{"compound": "H_i point defect near the interface of a-La2O3 on a-SiO2", "system": "distance to interface 1 = 5.5 Å, in a-La2O3, local coordination 1 La + 1 O at q = +2, 4 La at q = -1", "method": "DFT-r2SCAN", "remark": "one site in one model; a metastable level in HSE06; the glass itself may hold the carrier; includes a wider rearrangement of the stack; the H stays a proton, with its electrons on the stack's own atoms; not converged with the cell's size; its depth differs with its charge; the same calculation in HSE06 missed its lab check", "+1/0 trap level above the valence band edge of amorphous La2O3 [eV]": 3.69}